the reaction CCCHO* → HCO* + C2* on Ir(100) by rev-vdW-DF2 (remark: not checked against measurements) -> reaction energy relative to isolated adsorbed species, without coadsorbate interactions 0.11 eV
the gas-phase abstraction SnCl4 + SiCl3 → SnCl3 + SiCl4 by transition-state theory with Eckart tunneling on CCSD(T)//ωB97X-D3(BJ) (remark: this method's rates of abstraction were about tenfold off measurements; its basis overbinds saddles with such heavy atoms, so the barrier is probably too low) -> log₁₀ of the rate coefficient in cm³ molecule⁻¹ s⁻¹ at 100 °C in the high-pressure limit -16.1, log₁₀ of the rate coefficient in cm³ molecule⁻¹ s⁻¹ at 200 °C in the high-pressure limit -15.6, log₁₀ of the rate coefficient in cm³ molecule⁻¹ s⁻¹ at 300 °C in the high-pressure limit -15.3, log₁₀ of the rate coefficient in cm³ molecule⁻¹ s⁻¹ at 400 °C in the high-pressure limit -15.1
Co-for-Sc substitution at the Σ11 (113)[1-10] STGB of L1₂-ordered Al3Sc, 0.9 solutes per nm² of boundary by DFT-r2SCAN (remark: not checked against measurements) -> segregation energy from the same sort of site in bulk Al3Sc (negative if bound) at the most stable site -1.11 eV
GaAs (F-43m), ordered alloy with Al on 1 of 8 Ga sites, neutral Ga7AlAs8 cell of symmetry F-43m, in shear on (111) along [11-2], other stresses relaxed by RPBE (remark: not checked against measurements; another distortion may set in much earlier; earlier instabilities weren't tested) -> ideal shear strength τ_max (first peak of true stress vs. strain) 5.31 GPa, engineering shear strain γ at the ideal shear strength 31.5 %, change in ideal shear strength relative to the pure host 0.2 %
outward H diffusion at Mo(111), 0–2.15 Å → surface step for the most weakly bound of 15.5 H nm⁻² (8/cell), between the most stable sites of each, other adatoms on the surface, no tunneling by rev-vdW-DF2 + harmonic transition-state theory (remark: not checked against measurements; a lower route may have been missed; rough, as the saddle is mainly a motion of other atoms) -> log₁₀(k/s⁻¹) at 200 °C 11.4, log₁₀(k/s⁻¹) at 300 °C 11.7, log₁₀(k/s⁻¹) at 400 °C 11.9
In3AlAs4 (#215), Sc at the Al position, chemically ordered alloy by r2SCAN+rVV10 with HSE06 band edges -> only stable charge state q 0.00 e
wurtzite zinc(II) oxide (#186), Ru at the Zn position, charge 0, spin 2, about Cs symmetry, nucleus: O with 4 Zn at 1.98 to 1.99 Å, 3.11 Å from the atom with the most spin by DD-PBE0 on HSE06 geometries -> a_iso(¹⁷O) -4.59 MHz, anisotropic ¹⁷O hyperfine coupling constant b (A∥ = a + 2b) -0.82 MHz, nuclear quadrupole coupling constant of ¹⁷O -0.22 MHz, Voronoi spin population of the atom 0.021 electrons
hydroxylated m-HfO2(-111) with terminal and bridging OH coverages of 2.3 and 2.3 nm⁻², C atom (in C3H9Si; bonded to 3 H and Si; one of 3 alike) of reacted SiMe3F (split into C3H9Si (on O) and F (on Hf)), areal coverage of 0.76 per square nanometer by PBEsol ΔSCF on r2SCAN+rVV10 geometries (remark: not checked against measurements; other products may be lower) -> core-level C 1s binding-energy shift (relative to C bonded to 3 H and Si in gaseous SiMe3F) -0.38 eV
gallium zinc oxide (amorphous, 1 Ga per 5 Zn), O atom (bonded to 1 Ga and 3 Zn; 2.45 Å from the defect) at an O vacancy (charge +2; the missing O was bonded to 1 Ga and 2 Zn; nearest metals Ga at 2.4 Å, Zn at 2.7 Å, Zn at 2.7 Å, Zn at 2.7 Å and Zn at 2.8 Å) by DFT-r2SCAN (remark: such values missed their lab check; a learned potential made the glass) -> ¹⁷O NMR quadrupolar coupling parameter C_Q -2.91 MHz, electric field gradient asymmetry parameter 0.37
the gas-phase ligand exchange SiH2I2 + BCl3 → SiHClI2 + BHCl2 by ωB97M-V//ωB97X-D3(BJ) -> transmission coefficient κ (Eckart tunneling, highest TS, 100 °C) 1, transmission coefficient κ (Eckart tunneling, highest TS, 200 °C) 1, transmission coefficient κ (Eckart tunneling, highest TS, 300 °C) 1, transmission coefficient κ (Eckart tunneling, highest TS, 400 °C) 1
Pd2Si (P-62m), Au migration by the vacancy mechanism, on Pd's site, paired with a vacancy of Pd by DFT-r2SCAN -> QTAIM charge of Au in the ground-state configuration -0.37 e, local magnetic moment on Au in the most stable configuration 0 Bohr magnetons, ground-state relaxation volume 0.6 Å3, minimum Au-Si distance in the ground state 2.64 angstrom, minimum Au-Pd distance in the ground state 2.77 angstrom
a free-standing (-111) film of 6 cation layers cut from monoclinic (P21/c) ZrO2, bare, doped with 2 Nd for Zr and 1 O vacancy per 44 Å² cell, dopants in the outermost cation layer by one-shot HSE06 on r2SCAN+rVV10 orbitals and geometries (remark: the same calculation in r2SCAN+rVV10 missed its lab check) -> E_seg relative to the middle of the film (negative means favorable) -1.208 eV per Nd